Relaxed structures from a DFT study of these cases:
- the reaction Y(hfac)* + F* + Hhfac(g) → Y(hfac)2* + HF(g) at the added Y atom (originally bonded to 6 F) on YF3(010) with one added YF3 unit
- the reaction Y(hfac)2* + F* → YF(hfac)2(g) at the added Y atom (originally bonded to 6 F) on YF3(010) with one added YF3 unit
- the reaction Y* + 3 F* → YF3(g) at the added Y atom (originally bonded to 6 F) on YF3(010) with one added YF3 unit
- the reaction Y* + 3 F* + 2 Hhfac(g) → YF(hfac)2(g) + 2 HF(g) at the added Y atom (originally bonded to 6 F) on YF3(010) with one added YF3 unit
- the etch reaction YF3(s) + 2 Hhfac(g) → YF(hfac)2(g) + 2 HF(g) of bulk YF3 (Pnma)
- the added Y atom (originally bonded to 6 F) carrying 1 hfac (the surface has 1 F fewer) on YF3(010) with one added YF3 unit
- the added Y atom (originally bonded to 6 F) carrying 2 hfac (the surface has 2 F fewer) on YF3(010) with one added YF3 unit

They can include metastable forms and reference structures, such as a clean host or a free molecule. Learned potentials proposed many of the starting structures, and made any amorphous part.

A slab (C10F121H2O4Y37), relaxed in r2SCAN+rVV10 with the first 36 atoms held:
174
Lattice="13.0249 0 0 4.3416 12.7437 0 0 0 32.5" pbc="T T F"
F 1.567 1.014 6
F 5.909 1.014 6
F 10.25 1.014 6
F 4.946 4.2 6
F 9.287 4.2 6
F 13.629 4.2 6
F 5.909 7.386 6
F 10.25 7.386 6
F 14.592 7.386 6
F 4.946 10.572 6
F 9.287 10.572 6
F 13.629 10.572 6
F 3.89 0.137 7.216
F 8.231 0.137 7.216
F 12.573 0.137 7.216
F 2.623 3.323 7.216
F 6.965 3.323 7.216
F 11.306 3.323 7.216
F 3.889 6.509 7.216
F 8.231 6.509 7.216
F 12.573 6.509 7.216
F 6.965 9.695 7.216
F 11.306 9.695 7.216
F 15.648 9.695 7.216
Y 4.694 2.387 7.258
Y 9.035 2.386 7.258
Y 13.377 2.387 7.258
Y 6.161 5.572 7.258
Y 10.502 5.572 7.258
Y 14.844 5.572 7.258
Y 4.694 8.758 7.258
Y 9.035 8.758 7.258
Y 13.377 8.758 7.258
Y 6.161 11.944 7.258
Y 10.502 11.944 7.258
Y 14.844 11.944 7.258
F 1.613 1.054 8.563
F 5.96 1.057 8.586
F 10.299 1.061 8.569
F 4.894 4.248 8.572
F 9.237 4.233 8.582
F 13.58 4.243 8.572
F 5.963 7.423 8.573
F 10.301 7.428 8.572
F 14.641 7.425 8.57
F 4.897 10.616 8.566
F 9.24 10.616 8.574
F 13.572 10.619 8.571
F 8.163 2.133 9.427
F 12.504 2.145 9.383
F 3.806 2.154 9.366
F 2.693 5.328 9.393
F 7.034 5.313 9.401
F 11.379 5.33 9.385
F 3.817 8.507 9.376
F 8.165 8.512 9.39
F 12.505 8.512 9.388
F 7.045 11.698 9.385
F 11.375 11.711 9.41
F 15.721 11.704 9.375
Y 2.451 0.829 10.651
Y 6.803 0.83 10.736
Y 11.144 0.838 10.672
F 6.127 3.033 10.701
F 10.481 3.046 10.703
F 1.807 3.056 10.696
Y 4.066 4.037 10.679
Y 8.39 4.009 10.722
Y 12.731 4.023 10.681
F 4.718 6.231 10.681
F 9.053 6.224 10.697
F 13.399 6.232 10.692
Y 2.455 7.205 10.682
Y 6.808 7.189 10.692
Y 11.142 7.206 10.685
F 6.138 9.416 10.678
F 10.487 9.423 10.679
F 14.82 9.417 10.67
Y 4.054 10.383 10.661
Y 8.405 10.386 10.693
Y 12.73 10.39 10.687
F 4.724 12.603 10.679
F 9.076 12.607 10.709
F 13.4 12.608 10.7
F 3.87 2.1 11.887
F 15.711 11.69 11.935
F 8.121 2.147 12.047
F 12.546 2.126 11.953
F 2.705 5.333 11.989
F 7.013 5.307 12
F 11.343 5.32 11.964
F 3.824 8.508 11.952
F 8.162 8.507 11.961
F 12.512 8.509 11.974
F 7.05 11.71 11.973
F 11.377 11.699 12.009
F 1.714 1.094 12.797
F 10.34 1.074 12.777
F 13.536 4.274 12.787
F 5.957 7.428 12.793
F 10.318 7.445 12.788
F 14.651 7.44 12.802
F 4.883 10.637 12.761
F 9.26 10.588 12.806
F 13.58 10.598 12.792
F 4.906 4.194 12.852
F 9.197 4.218 12.854
F 5.992 1.033 13.008
Y 4.461 2.318 14.014
Y 14.908 11.929 14.048
F 8.327 0.113 14.099
F 12.663 0.126 14.063
Y 13.358 2.387 14.087
F 11.319 3.315 14.117
F 2.528 3.357 14.055
Y 10.496 5.574 14.105
Y 14.811 5.596 14.115
F 8.239 6.528 14.075
F 12.579 6.516 14.146
Y 8.989 8.722 14.102
Y 4.687 8.785 14.075
Y 13.377 8.76 14.123
F 6.931 9.72 14.083
F 11.32 9.684 14.146
F 15.653 9.681 14.101
Y 6.176 11.938 14.093
F 3.957 0.062 14.215
Y 9.085 2.34 14.206
Y 6.167 5.628 14.203
F 3.895 6.48 14.199
Y 10.564 11.835 14.201
F 6.944 3.263 14.431
F 10.481 0.97 15.318
F 1.634 1.053 15.33
F 5.902 7.528 15.342
F 4.922 10.608 15.338
F 4.767 4.073 15.41
F 9.395 4.2 15.413
F 13.616 4.195 15.365
F 10.239 7.377 15.354
F 14.586 7.402 15.38
F 9.198 10.488 15.355
F 13.734 10.586 15.362
F 5.379 1.557 15.83
F 6.949 5.227 16.228
O 11.41 11.926 16.306
O 8.139 1.826 16.402
Y 6.383 3.268 16.812
F 11.9 9.387 16.942
C 12.25 11.744 17.192
C 8.723 1.298 17.417
F 10.601 2.723 17.727
C 12.344 10.32 17.795
C 13.061 12.729 17.806
F 13.594 10.006 18.15
O 4.86 4.206 18.201
C 9.451 2.339 18.276
F 8.649 3.455 18.341
O 6.277 1.936 18.66
F 2.214 4.878 18.652
H 13.643 12.446 18.671
F 11.577 10.264 18.894
C 4.252 3.859 19.244
F 9.683 1.946 19.522
C 3.115 4.813 19.643
C 5.521 1.849 19.662
F 3.597 6.043 19.849
F 9.71 12.255 19.829
C 4.505 2.73 20.024
C 5.766 0.594 20.513
F 7.072 0.458 20.778
F 2.478 4.423 20.755
H 3.918 2.541 20.906
F 5.105 0.616 21.676

A slab (C10F121H2O4Y37), relaxed in r2SCAN+rVV10 with the first 36 atoms held:
174
Lattice="13.0249 0 0 4.3416 12.7437 0 0 0 32.5" pbc="T T F"
F 1.567 1.014 6
F 5.909 1.014 6
F 10.25 1.014 6
F 4.946 4.2 6
F 9.287 4.2 6
F 13.629 4.2 6
F 5.909 7.386 6
F 10.25 7.386 6
F 14.592 7.386 6
F 4.946 10.572 6
F 9.287 10.572 6
F 13.629 10.572 6
F 3.89 0.137 7.216
F 8.231 0.137 7.216
F 12.573 0.137 7.216
F 2.623 3.323 7.216
F 6.965 3.323 7.216
F 11.306 3.323 7.216
F 3.889 6.509 7.216
F 8.231 6.509 7.216
F 12.573 6.509 7.216
F 6.965 9.695 7.216
F 11.306 9.695 7.216
F 15.648 9.695 7.216
Y 4.694 2.387 7.258
Y 9.035 2.386 7.258
Y 13.377 2.387 7.258
Y 6.161 5.572 7.258
Y 10.502 5.572 7.258
Y 14.844 5.572 7.258
Y 4.694 8.758 7.258
Y 9.035 8.758 7.258
Y 13.377 8.758 7.258
Y 6.161 11.944 7.258
Y 10.502 11.944 7.258
Y 14.844 11.944 7.258
F 1.613 1.054 8.563
F 5.96 1.057 8.586
F 10.299 1.061 8.569
F 4.894 4.248 8.572
F 9.237 4.233 8.582
F 13.581 4.243 8.572
F 5.963 7.423 8.573
F 10.301 7.428 8.572
F 14.641 7.425 8.57
F 4.898 10.617 8.566
F 9.24 10.616 8.574
F 13.572 10.619 8.571
F 8.163 2.133 9.427
F 12.504 2.145 9.383
F 3.806 2.154 9.367
F 2.693 5.328 9.393
F 7.033 5.313 9.401
F 11.379 5.33 9.385
F 3.818 8.507 9.376
F 8.165 8.512 9.389
F 12.505 8.512 9.387
F 7.045 11.699 9.386
F 11.375 11.712 9.409
F 15.721 11.704 9.375
Y 2.451 0.829 10.652
Y 6.802 0.83 10.736
Y 11.143 0.839 10.672
F 6.127 3.033 10.701
F 10.481 3.046 10.702
F 1.807 3.056 10.696
Y 4.066 4.036 10.68
Y 8.39 4.009 10.722
Y 12.731 4.023 10.681
F 4.718 6.231 10.681
F 9.053 6.223 10.697
F 13.399 6.231 10.692
Y 2.455 7.205 10.681
Y 6.808 7.189 10.692
Y 11.142 7.206 10.685
F 6.138 9.417 10.678
F 10.487 9.423 10.678
F 14.82 9.417 10.67
Y 4.054 10.383 10.661
Y 8.405 10.387 10.692
Y 12.729 10.39 10.687
F 4.725 12.603 10.679
F 9.076 12.607 10.71
F 13.399 12.608 10.7
F 3.87 2.099 11.89
F 15.711 11.69 11.935
F 8.118 2.148 12.048
F 12.546 2.127 11.954
F 2.705 5.333 11.989
F 7.013 5.308 12
F 11.344 5.32 11.963
F 3.824 8.509 11.952
F 8.162 8.507 11.96
F 12.513 8.508 11.973
F 7.051 11.711 11.974
F 11.377 11.699 12.009
F 1.713 1.094 12.798
F 10.338 1.074 12.776
F 13.537 4.273 12.787
F 5.957 7.43 12.792
F 10.317 7.445 12.787
F 14.652 7.44 12.801
F 4.883 10.638 12.761
F 9.259 10.587 12.805
F 13.579 10.598 12.792
F 4.907 4.195 12.85
F 9.197 4.218 12.852
F 5.992 1.033 13.013
Y 4.463 2.321 14.018
Y 14.907 11.929 14.047
F 8.324 0.115 14.101
F 12.662 0.126 14.064
Y 13.357 2.387 14.088
F 11.318 3.314 14.119
F 2.528 3.356 14.055
Y 10.497 5.574 14.104
Y 14.812 5.595 14.114
F 8.239 6.528 14.074
F 12.58 6.516 14.145
Y 8.987 8.72 14.101
Y 4.686 8.786 14.075
Y 13.378 8.76 14.123
F 6.931 9.72 14.083
F 11.321 9.683 14.144
F 15.652 9.682 14.102
Y 6.177 11.938 14.094
F 3.96 0.063 14.221
Y 9.083 2.342 14.207
Y 6.166 5.629 14.202
F 3.895 6.484 14.196
Y 10.565 11.83 14.199
F 6.939 3.258 14.433
F 10.478 0.968 15.315
F 1.633 1.053 15.33
F 5.902 7.528 15.342
F 4.923 10.608 15.338
F 4.768 4.085 15.404
F 9.393 4.205 15.408
F 13.616 4.196 15.365
F 10.239 7.377 15.353
F 14.587 7.402 15.38
F 9.201 10.485 15.355
F 13.729 10.589 15.361
F 5.358 1.573 15.855
F 6.95 5.228 16.229
O 11.397 11.954 16.308
O 8.144 1.843 16.414
Y 6.378 3.274 16.817
F 11.879 9.408 16.928
C 12.236 11.762 17.194
C 8.747 1.304 17.413
F 10.675 2.676 17.637
C 12.314 10.334 17.791
C 13.064 12.736 17.804
C 9.538 2.327 18.24
O 4.828 4.211 18.184
F 13.556 10.011 18.166
F 8.779 3.46 18.344
O 6.373 2.051 18.736
F 2.186 4.807 18.736
H 13.66 12.441 18.656
F 11.528 10.276 18.877
C 4.301 3.929 19.286
F 9.821 1.918 19.471
C 3.142 4.862 19.674
C 5.692 2.024 19.793
F 3.576 6.125 19.751
C 4.657 2.887 20.144
F 10.194 12.448 20.157
C 6.082 0.886 20.746
F 2.588 4.539 20.85
F 7.391 0.956 21.029
H 4.136 2.752 21.076
F 5.405 0.915 21.899

A slab (C10F121H2O4Y37), relaxed in r2SCAN+rVV10 with the first 36 atoms held:
174
Lattice="13.0249 0 0 4.3416 12.7437 0 0 0 32.5" pbc="T T F"
F 1.567 1.014 6
F 5.909 1.014 6
F 10.25 1.014 6
F 4.946 4.2 6
F 9.287 4.2 6
F 13.629 4.2 6
F 5.909 7.386 6
F 10.25 7.386 6
F 14.592 7.386 6
F 4.946 10.572 6
F 9.287 10.572 6
F 13.629 10.572 6
F 3.89 0.137 7.216
F 8.231 0.137 7.216
F 12.573 0.137 7.216
F 2.623 3.323 7.216
F 6.965 3.323 7.216
F 11.306 3.323 7.216
F 3.889 6.509 7.216
F 8.231 6.509 7.216
F 12.573 6.509 7.216
F 6.965 9.695 7.216
F 11.306 9.695 7.216
F 15.648 9.695 7.216
Y 4.694 2.387 7.258
Y 9.035 2.386 7.258
Y 13.377 2.387 7.258
Y 6.161 5.572 7.258
Y 10.502 5.572 7.258
Y 14.844 5.572 7.258
Y 4.694 8.758 7.258
Y 9.035 8.758 7.258
Y 13.377 8.758 7.258
Y 6.161 11.944 7.258
Y 10.502 11.944 7.258
Y 14.844 11.944 7.258
F 1.613 1.054 8.563
F 5.961 1.057 8.586
F 10.3 1.061 8.569
F 4.894 4.248 8.572
F 9.237 4.233 8.582
F 13.58 4.243 8.573
F 5.963 7.424 8.573
F 10.301 7.428 8.572
F 14.641 7.425 8.571
F 4.897 10.617 8.567
F 9.24 10.616 8.574
F 13.572 10.619 8.571
F 8.163 2.133 9.427
F 12.505 2.145 9.384
F 3.806 2.154 9.367
F 2.692 5.328 9.393
F 7.033 5.313 9.402
F 11.379 5.33 9.385
F 3.817 8.507 9.376
F 8.165 8.512 9.39
F 12.505 8.512 9.388
F 7.045 11.699 9.386
F 11.375 11.712 9.41
F 15.721 11.704 9.375
Y 2.451 0.829 10.651
Y 6.802 0.83 10.736
Y 11.143 0.839 10.673
F 6.127 3.033 10.699
F 10.481 3.046 10.702
F 1.807 3.056 10.696
Y 4.066 4.036 10.679
Y 8.391 4.009 10.722
Y 12.731 4.023 10.681
F 4.718 6.231 10.681
F 9.053 6.224 10.696
F 13.399 6.232 10.692
Y 2.455 7.205 10.682
Y 6.808 7.189 10.692
Y 11.142 7.206 10.685
F 6.138 9.416 10.678
F 10.486 9.423 10.678
F 14.82 9.417 10.67
Y 4.053 10.383 10.661
Y 8.405 10.386 10.692
Y 12.729 10.39 10.687
F 4.724 12.603 10.679
F 9.076 12.607 10.71
F 13.399 12.609 10.7
F 3.869 2.098 11.888
F 15.711 11.69 11.935
F 8.118 2.149 12.049
F 12.546 2.127 11.955
F 2.705 5.334 11.99
F 7.015 5.308 12.001
F 11.344 5.321 11.964
F 3.824 8.509 11.952
F 8.161 8.507 11.96
F 12.512 8.509 11.974
F 7.05 11.71 11.974
F 11.377 11.699 12.009
F 1.713 1.094 12.798
F 10.337 1.075 12.776
F 4.909 4.192 12.846
F 13.536 4.275 12.788
F 5.956 7.429 12.793
F 10.317 7.445 12.787
F 14.651 7.44 12.803
F 4.882 10.637 12.761
F 9.259 10.587 12.806
F 13.579 10.6 12.792
F 9.198 4.218 12.853
F 5.991 1.034 13.013
Y 4.46 2.319 14.017
Y 14.907 11.93 14.047
F 8.323 0.118 14.102
F 12.662 0.126 14.064
Y 13.357 2.388 14.089
F 11.318 3.314 14.121
F 2.527 3.356 14.053
Y 10.498 5.575 14.105
Y 14.811 5.596 14.115
F 8.238 6.528 14.079
F 12.58 6.517 14.146
Y 8.987 8.72 14.102
Y 4.685 8.785 14.074
Y 13.378 8.762 14.123
F 6.93 9.721 14.083
F 11.322 9.684 14.143
F 15.65 9.682 14.101
Y 6.175 11.938 14.094
F 3.96 0.061 14.221
Y 9.084 2.344 14.209
Y 6.166 5.628 14.201
F 3.894 6.484 14.195
Y 10.565 11.831 14.199
F 6.944 3.258 14.438
F 10.477 0.967 15.315
F 1.635 1.053 15.33
F 5.903 7.528 15.341
F 4.921 10.608 15.338
F 4.77 4.086 15.39
F 9.392 4.209 15.41
F 13.616 4.197 15.365
F 10.24 7.379 15.354
F 14.588 7.404 15.381
F 9.202 10.484 15.356
F 13.729 10.591 15.362
F 5.356 1.572 15.857
F 6.938 5.229 16.241
O 11.393 11.964 16.311
O 8.147 1.85 16.423
Y 6.374 3.272 16.817
F 11.873 9.414 16.92
C 12.233 11.768 17.195
C 8.758 1.305 17.414
F 10.711 2.645 17.613
C 12.302 10.338 17.79
C 13.068 12.736 17.803
O 4.729 4.126 18.129
C 9.574 2.318 18.231
F 13.539 10.01 18.177
F 8.839 3.463 18.343
F 2.003 4.424 18.59
H 13.67 12.435 18.648
O 6.426 2.112 18.774
F 11.503 10.279 18.866
C 4.187 3.82 19.218
F 9.866 1.903 19.459
C 2.929 4.644 19.536
F 3.216 5.949 19.539
C 5.717 2.052 19.813
C 4.603 2.831 20.111
F 10.457 12.515 20.238
F 2.391 4.332 20.722
C 6.18 0.981 20.81
H 4.065 2.671 21.031
F 7.454 1.204 21.159
F 5.442 0.953 21.926

A slab (C10F121H2O4Y37), relaxed in r2SCAN+rVV10 with the first 36 atoms held:
174
Lattice="13.0249 0 0 4.3416 12.7437 0 0 0 32.5" pbc="T T F"
F 1.567 1.014 6
F 5.909 1.014 6
F 10.25 1.014 6
F 4.946 4.2 6
F 9.287 4.2 6
F 13.629 4.2 6
F 5.909 7.386 6
F 10.25 7.386 6
F 14.592 7.386 6
F 4.946 10.572 6
F 9.287 10.572 6
F 13.629 10.572 6
F 3.89 0.137 7.216
F 8.231 0.137 7.216
F 12.573 0.137 7.216
F 2.623 3.323 7.216
F 6.965 3.323 7.216
F 11.306 3.323 7.216
F 3.889 6.509 7.216
F 8.231 6.509 7.216
F 12.573 6.509 7.216
F 6.965 9.695 7.216
F 11.306 9.695 7.216
F 15.648 9.695 7.216
Y 4.694 2.387 7.258
Y 9.035 2.386 7.258
Y 13.377 2.387 7.258
Y 6.161 5.572 7.258
Y 10.502 5.572 7.258
Y 14.844 5.572 7.258
Y 4.694 8.758 7.258
Y 9.035 8.758 7.258
Y 13.377 8.758 7.258
Y 6.161 11.944 7.258
Y 10.502 11.944 7.258
Y 14.844 11.944 7.258
F 1.612 1.052 8.561
F 5.962 1.058 8.584
F 10.305 1.061 8.567
F 9.238 4.235 8.582
F 13.577 4.246 8.571
F 4.896 4.25 8.571
F 5.965 7.424 8.576
F 10.302 7.43 8.571
F 14.639 7.424 8.571
F 4.897 10.613 8.567
F 9.24 10.616 8.574
F 13.572 10.62 8.573
F 8.168 2.133 9.424
F 12.509 2.143 9.383
F 3.803 2.159 9.361
F 2.696 5.328 9.394
F 7.036 5.317 9.406
F 11.377 5.334 9.387
F 3.814 8.502 9.375
F 8.17 8.514 9.399
F 12.505 8.518 9.392
F 7.039 11.694 9.384
F 11.373 11.71 9.415
F 15.726 11.699 9.372
Y 2.444 0.828 10.642
Y 6.804 0.831 10.736
Y 11.153 0.832 10.665
F 6.134 3.038 10.694
F 10.491 3.045 10.702
F 1.798 3.058 10.688
Y 4.076 4.041 10.679
Y 8.392 4.007 10.72
Y 12.728 4.024 10.681
F 4.725 6.227 10.684
F 9.051 6.232 10.703
F 13.402 6.233 10.69
Y 6.813 7.189 10.703
Y 11.142 7.215 10.681
Y 15.477 7.202 10.682
F 6.133 9.407 10.678
F 10.488 9.433 10.686
F 14.821 9.415 10.676
Y 4.054 10.37 10.661
Y 8.409 10.395 10.698
Y 12.73 10.399 10.695
F 4.722 12.599 10.683
F 9.064 12.61 10.694
F 13.412 12.606 10.691
F 3.85 2.11 11.865
F 15.717 11.676 11.933
F 8.14 2.147 12.048
F 12.551 2.123 11.959
F 2.713 5.33 11.994
F 7.018 5.297 12.011
F 11.354 5.343 11.964
F 3.828 8.487 11.954
F 8.152 8.528 11.976
F 12.512 8.516 11.98
F 7.031 11.707 11.969
F 11.402 11.72 12.029
F 1.734 1.107 12.805
F 10.355 1.056 12.767
F 9.227 4.233 12.828
F 13.529 4.273 12.786
F 5.952 7.398 12.812
F 14.649 7.441 12.804
F 10.311 7.471 12.781
F 4.882 10.604 12.762
F 9.266 10.628 12.813
F 13.584 10.608 12.802
F 5.945 1.039 12.917
F 4.92 4.148 12.877
F 12.687 0.104 14.032
Y 4.384 2.249 13.989
Y 14.93 11.911 14.046
Y 13.354 2.386 14.096
F 11.318 3.332 14.112
F 2.505 3.369 14.061
Y 10.49 5.613 14.095
Y 14.794 5.598 14.109
F 8.233 6.547 14.102
F 12.576 6.532 14.146
Y 4.684 8.753 14.082
Y 9.006 8.768 14.105
Y 13.366 8.769 14.128
F 6.925 9.707 14.109
F 15.653 9.666 14.093
Y 6.151 11.919 14.09
F 3.912 0.038 14.208
F 8.346 0.163 14.154
Y 9.163 2.366 14.188
Y 6.182 5.587 14.225
F 3.897 6.415 14.229
F 11.326 9.733 14.156
Y 10.566 11.915 14.247
F 7.079 3.286 14.429
F 10.583 0.978 15.285
F 1.638 1.05 15.324
F 10.253 7.417 15.346
F 4.896 10.585 15.335
F 4.806 3.897 15.416
F 13.596 4.203 15.364
F 9.375 4.262 15.379
F 14.588 7.407 15.38
F 5.884 7.487 15.361
F 9.202 10.529 15.364
F 13.752 10.584 15.375
F 5.701 1.32 15.509
F 6.832 5.133 16.302
O 11.41 11.933 16.374
O 8.381 1.826 16.546
Y 6.5 3.073 16.711
F 11.856 9.347 16.899
C 12.267 11.683 17.226
F 10.641 2.93 17.344
C 9.081 1.127 17.366
O 4.603 2.528 17.812
C 12.254 10.247 17.81
C 13.223 12.57 17.768
C 10.29 1.837 18.016
F 11.358 1.028 18.087
F 13.445 9.863 18.278
F 1.986 2.744 18.451
H 13.918 12.169 18.491
F 11.375 10.21 18.825
F 2.666 0.728 18.864
O 7.044 3.114 18.889
C 4.261 2.448 19.018
C 2.799 2.014 19.219
F 9.978 2.201 19.271
C 6.42 2.978 19.976
C 5.07 2.673 20.133
F 2.397 2.137 20.49
H 4.653 2.588 21.123
F 8.159 4.125 21.097
C 7.295 3.121 21.232
F 7.993 1.988 21.416
F 6.567 3.337 22.336
